First-principles data

When the etch step (*O)3Si(OCH3) + HF(g) + H2O(g) → (*O)3SiF + CH3OH(g) + H2O(g) (HF replacing OCH3, with H2O as the proton's relay) on α-cristobalite SiO2(101) with 4.9 OCH3 per nm² (1.63 nm² cell) is calculated with HSE06-D3(BJ)//r²SCAN+rVV10 with a CCSD(T) cluster correction (remark: not checked against measurements), the E_coads (both molecules before reaction, negative when bound) is -1.00 eV, the relative energy of the separated products (separated reactants = 0) is -0.13 eV, the final-state energy relative to the separated reactants (products still adsorbed) is -0.23 eV and the E(both gaseous products desorbed) − E(both adsorbed) is 0.11 eV.